## monoclinic Cu-Ag-Ga compound Cu2AgGa8 (C2/m)
DFT (r2SCAN) results
volume-normalized absorption cross section of a small nanosphere in water (400–700 nm): 7.0 μm²/μm³
volume-normalized absorption cross section of a small nanosphere in water (700–1350 nm): 1.9 μm²/μm³

## tetragonal CaYPd5P2 (calcium yttrium palladium phosphide) (P4/mmm)
DFT (r2SCAN) results
volume-normalized absorption cross section of a small nanosphere in water (400–700 nm): 19 μm²/μm³
volume-normalized absorption cross section of a small nanosphere in water (700–1350 nm): 4.1 μm²/μm³

## cubic La-Sc-Ga compound LaScGa2 (Fm-3m)
DFT (r2SCAN) results
volume-normalized absorption cross section of a small nanosphere in water (400–700 nm): 14 μm²/μm³
volume-normalized absorption cross section of a small nanosphere in water (700–1350 nm): 3.5 μm²/μm³

## La3As2Te (Immm)
r2SCAN+rVV10 results
volume-normalized absorption cross section of a small nanosphere in water (400–700 nm): 8.6 μm²/μm³
volume-normalized absorption cross section of a small nanosphere in water (700–1350 nm): 11 μm²/μm³